## a free-standing (101) film of 6 cation layers cut from tetragonal (P42/nmc) Hf0.5Zr0.5O2, indexed on a 3.6 × 3.6 × 5.2 Å cell, Hf and Zr in alternate planes, bare, doped with 1 Ca for Hf and 1 O vacancy per 45 Å² cell, dopants in the second cation layer
LDA on r2SCAN+rVV10 geometries results
remark: not checked against measurements; the doped film is only metastable
solution energy (taking up rock-salt CaO and giving off monoclinic HfO2): -0.834 eV per Ca
change on doping in the vacuum-level step (face near the dopants minus far face): -0.85 eV